First-principles data

* Ni4Si in I4/m: r²SCAN bulk modulus 241 GPa
* InMg₂AsN₄ in Pmn2₁: HSE average volume per atom 13 Å³/atom
* Zr₅As₂Te₄ in R3̄m: r²SCAN G-modulus 27 GPa, E-modulus 68 GPa
* AuPO4 in C2/c: HSE calculated min. direct gap 3.61 eV, calculated band gap with SOC 3.69 eV, crystal density 5.50 g/cm3, energy above the lowest-energy combination of other phases -104 meV atom⁻¹
* Al₂InN₃ in Cmc2₁: HSE calculated min. direct gap 3.51 eV, calculated band gap with SOC 3.51 eV
* ErKTe₂ in R3̄m: G₀W₀@r2SCAN, before the exciton (remark: 4f levels left out) calculated QP gap E_g (G₀W₀, no e–h interaction) 2.76 eV
* Sn₃RhMn₂ in Cmmm: r²SCAN formation energy from the elements -0.2 eV atom⁻¹
* ZnZr6N4 in P63/mmc: r²SCAN formation energy from the elements -1.4 eV atom⁻¹
* In₇Sb₂₄AsS₄₈ in Cm: r2SCAN+rVV10 magnetization M 0.0 μ_B/atom
* BiCu in Pmma: r2SCAN+rVV10 bulk modulus 48 GPa
* SrICl in Pnma: r2SCAN+rVV10 formation energy from the elements -2.5 eV atom⁻¹
* BaAg2GeS4 in I-42m: HSE calculated min. direct gap 2.17 eV, calculated band gap with SOC 1.66 eV [experiment: band gap 2.12 eV (tetragonal)]
* Sn₂GaMg₆ (013) surface in Immm: r²SCAN work function φ 3.8 eV
* Ti₂Sr₃O₆ in I4/mmm: r2SCAN+rVV10 formation energy from the elements -3.2 eV atom⁻¹
* Zr3S in Cmcm, (023) surface: r2SCAN+rVV10 work function φ 3.9 eV
* beta-diarsenic tritelluride: r2SCAN+D4 crystal density 6.20 g/cm3, energy above the lowest-energy combination of other phases 19 meV atom⁻¹ [experiment: As2Te3 (monoclinic, C2/m): density 6.25 g/cm³]
* zircon-type holmium chromate(V): r2SCAN+U bulk modulus 146 GPa
* MoLaO₃ in Pnma: r²SCAN formation energy from the elements -2.8 eV atom⁻¹
* InAsTe₂ in R3m: r2SCAN+rVV10 elongation of the Wulff polyhedron 1.08, equilibrium morphology flatness 1, surface area fraction of the dominant form on the equilibrium crystal shape 34 %, ⟨γ⟩_Wulff 0.33 J m⁻², nanoparticle formation energy (size 5 nm) 0.018 eV atom⁻¹, Wulff shape sphericity Ψ 0.96
* Pd₅Mo₃ in Pmm2: r²SCAN formation energy from the elements 0.0 eV atom⁻¹
* AlZnON in Pmc2₁: r²SCAN magnetization M 0.0 μ_B/atom
* Ti2MoGe2 in P4/mbm: r²SCAN bulk modulus 169 GPa
* In₁₅Cd₈AuGe₈As₃₂ (121) surface in I4̄: r2SCAN+rVV10 surface energy per unit area 0.8 J m⁻²
* ZnGeTeO₆ in P4₂nm, neutral O vacancy defect: r²SCAN change in net magnetic moment per vacancy 0.00 μ_B